Calculated properties

When the second intermediate in the aqueous cleavage of the Si-Si bond of SiH2(OH)-SiH3 (a cluster model of silicon) by OH⁻ (3 further explicit waters, etchant at 1 mol/L, associative path; at this point: with the bond broken and a new group on the center) is calculated with B3LYP-D4/C-PCM, the distance between the central Si and the leaving Si is 4.115 Å.
When the second transition state in the aqueous oxidation of the Si-Si bond of SiH2(OH)-Si(SiH3)3 (a cluster model of silicon) by peracetic acid (3 further explicit waters, etchant at 1 mol/L, multistep oxidation; at this point: Si-O forms, Si-Si breaks and O-O breaks) is calculated with B3LYP-D4/C-PCM, the distance between the central Si and the leaving Si is 2.433 Å and the magnitude of the imaginary frequency ν‡ is 367 cm-1.
When the first transition state in the aqueous oxidation of the Si-Si bond of Si(OSiH3)(SiH3)2-SiH3 (a cluster model of silicon under its native oxide) by H2O2 (3 further explicit waters, etchant at 1 mol/L, multistep oxidation; at this point: Si-O forms and 2 H transfers) is calculated with B3LYP-D4/C-PCM, the distance between the central Si and the leaving Si is 2.355 Å, the magnitude of the imaginary frequency ν‡ is 463 cm-1, the forming Si–O bond distance is 2.018 Å and the angle θ between the incipient bond and the bond to the leaving group (LG) is 85 °.
When the intermediate in the aqueous oxidation of the Si-Si bond of Si(SiH3)F2-SiH3 (a cluster model of silicon) by ClO⁻ (3 further explicit waters, etchant at 1 mol/L, multistep oxidation; at this point: adduct) is calculated with B3LYP-D4/C-PCM, the distance between the central Si and the leaving Si is 2.377 Å, the Si–O distance to the incoming group is 1.814 Å and the entering group–reaction centre–leaving group bond angle is 84 °.
When the second transition state in the aqueous cleavage of the Si-Si bond of Si(OH)-Si under the dimer of a nine-atom cage cut from Si(100) and capped with H (a cluster model of silicon) by HF2⁻ (3 further explicit waters, etchant at 1 mol/L, associative path; at this point: Si-Si breaks) is calculated with B3LYP-D4/C-PCM, the distance between the central Si and the leaving Si is 3.436 Å and the magnitude of the imaginary frequency ν‡ is 81 cm-1.
We ran B3LYP-D4/C-PCM on the third transition state in the aqueous cleavage of the Si-Si bond of Si(OH)3-SiH3 (a cluster model of silicon) by HO2⁻ (keeping its O-O bond) (3 further explicit waters, etchant at 1 mol/L, associative path; at this point: H transfer) and found that its distance between the central Si and the leaving Si is 4.816 Å and its magnitude of the imaginary frequency ν‡ is 964 cm-1.
When the third transition state in the aqueous cleavage of the Si-Si bond of Si(SiH3)2(OH)-SiH3 (a cluster model of silicon) by H2F3⁻ (3 further explicit waters, etchant at 1 mol/L, associative path; at this point: Si-F forms and 5 H transfers) is calculated with B3LYP-D4/C-PCM, the distance between the central Si and the leaving Si is 3.977 Å and the magnitude of the imaginary frequency ν‡ is 764 cm-1.
We ran B3LYP-D4/C-PCM on the second transition state in the aqueous cleavage of the Si-Si bond of Si(SiH3)2(OH)-SiH3 (a cluster model of silicon) by water (3 further explicit waters, in pure water, associative path; at this point: Si-Si breaks and 2 H transfers) and found that its distance between the central Si and the leaving Si is 3.648 Å and its magnitude of the imaginary frequency ν‡ is 38 cm-1.